{"formula": "Cu2RhHf", "sg": "I4/mmm, No. 139", "xc": "r2SCAN", "calculated band-gap energy [eV]": 0.00}
{"formula": "MoNa2Cl6", "sg": "R-3, No. 148", "xc": "r²SCAN+U+rVV10", "net magnetization [μ_B/atom]": 0.22}
{"formula": "Hf4GeC2", "sg": "Cmcm", "xc": "r2SCAN", "number of 5d electrons per hafnium atom in filled states": 2.9, "number of 4s electrons per germanium atom in filled states": 1.3, "barycentre of the filled part of the Ge 4s band referenced to the Fermi energy [eV]": -9.30, "number of 4p electrons per germanium atom in filled states": 3.1, "barycentre of the filled part of the Ge 4p band referenced to the Fermi energy [eV]": -3.11, "number of 2p electrons per carbon atom in filled states": 3.4}
{"formula": "Sn3PS4Cl3", "sg": "R3, No. 146", "xc": "r²SCAN + spin-orbit coupling", "spin splitting ΔE_VB [meV]": 20, "valence-band linear Rashba/Dresselhaus spin-splitting coefficient [eV Å]": 0.10, "spin-splitting energy ΔE (CB) [meV]": 110}
{"formula": "Rh6MoV3", "sg": "P2_1/m, No. 11", "xc": "r2SCAN", "number of 3d electrons per vanadium atom in filled states": 3.8, "barycentre of the filled part of the V 3d band referenced to the Fermi energy [eV]": -2.02, "number of 4d electrons per molybdenum atom in filled states": 5.2, "barycentre of the filled part of the Mo 4d band referenced to the Fermi energy [eV]": -2.63, "number of 4d electrons per rhodium atom in filled states": 8.2, "barycentre of the filled part of the Rh 4d band referenced to the Fermi energy [eV]": -3.14}
{"formula": "VZn2BiO6", "sg": "P-1, No. 2", "xc": "r2SCAN", "elastic stiffness constant C24 [GPa]": 1.0, "elastic stiffness constant C25 [GPa]": 8.3, "elastic stiffness constant C26 [GPa]": -6.9, "elastic stiffness constant C34 [GPa]": 6.0, "elastic stiffness constant C35 [GPa]": -4.3, "elastic stiffness constant C36 [GPa]": 2.0}
{"formula": "Ni4Co2La3", "sg": "C2/m, No. 12", "xc": "r2SCAN", "number of 3d electrons per nickel atom in filled states": 8.8, "barycentre of the filled part of the Ni 3d band referenced to the Fermi energy [eV]": -1.98}
{"formula": "Ni5ErSi3", "sg": "Pnma, No. 62", "xc": "r2SCAN", "Er 5d partial density of states at the Fermi level per eV per Er atom": 0.51, "Ni 3d partial density of states at the Fermi level per eV per Ni atom": 0.43, "Si 3p partial density of states at the Fermi level per eV per Si atom": 0.29}